[MACE-MPA-0 (machine-learned potential)] B6P3AsSb2 (space group P3m1, trigonal): elastic stiffness constant C44 = 56.54 GPa, ν (Hill average) = 0.315, hardness (Vickers, empirical estimate) = 9.331 GPa, polycrystalline longitudinal sound velocity = 7.045 km/s, polycrystalline shear wave velocity = 3.664 km/s, Debye characteristic temperature from elastic data = 502.7 K
[PET-OMAD-S (machine-learned potential)] Sn3SSe3Te2 (space group P3m1) (remark: doubtful: it includes the strain energy of another functional's geometry): E_f = -0.25 eV/atom